With RPBE//r²SCAN+rVV10, we obtain for the ligand transfer F* + AlCl3 → Cl* + AlFCl2, which hands Cl to a top Ga atom (originally bonded to 3 F and 2 O) on fluorinated (010)-oriented beta-phase Ga2O3, fluorine areal density 11.6×10¹⁴ cm⁻² (cell area 1.37 nm²) (remark: not checked against measurements; the surface is metastable, as it has a lower form) an adsorption energy before reaction (negative if bound) of -1.06 eV, a reaction energy from the separated reactants to the separated products of -0.43 eV, an energy change from the separated reactants to the products as adsorbed, desorption not included of -0.69 eV and an E_des of the gaseous product of 0.26 eV. Calculations on the etch step (*O)SiF3 + CHF3(g) → *OCHF2 + SiF4(g) (CHF3 breaking the last Si-O back bond; once the site has reacted with 1 HF) on amorphous SiO2 with 4.1 × 10¹⁴ F atoms/cm² (at the Si atom initially coordinated to three F at 1.56, 1.57 and 1.57 Å and one O at 1.61 Å, breaking the 1.61 Å bond, 1.45 nm² supercell) with HSE06-D3(BJ)//r²SCAN+rVV10 with a ωB97M-V cluster correction (remark: not checked against measurements; one patch of a glass that a learned potential made; one site of one small amorphous model; the surface is metastable, as it has a lower form) yield a reactant adsorption energy (negative if bound) of -0.18 eV, a reaction energy from separated reactants to separated products of 0.00 eV, an energy of reaction from infinitely separated reactants to surface-bound products prior to desorption of -0.23 eV and a desorption energy of the gas-phase product of 0.23 eV. Calculations on the reaction SiHCl(g) + H* → SiH2Cl* (insertion in a surface bond) at a surface Si atom at a step's edge on H-terminated Si(001)-(2×1) stepped surface whose SB step edges are not rebonded (surface supercell of 4.73 nm²) with ωB97M-V//r²SCAN+rVV10 (remark: not checked against measurements) yield an adsorption energy before reaction (negative if bound) of -0.63 eV and a reaction energy from separated reactants to product of -2.17 eV. Calculations on the reaction Si3H8(g) → SiH(SiH3)2* + H* (dissociative adsorption) at neighbouring atoms of two dimers in one row (bare Ge and bare Ge) on clean Ge(001)-2×1 (2.56 nm² cell) with RPBE//r²SCAN+rVV10 (remark: not checked against measurements) yield an adsorption energy before reaction (negative if bound) of 0.49 eV and a reaction energy from separated reactants to product of -0.60 eV.